Calculated properties

With RPBE//rev-vdW-DF2, we obtain for the reaction OH* → H* + O* on Si-terminated TaSi2(10-12) an activation barrier from the adsorbed reactant of 0.85 eV.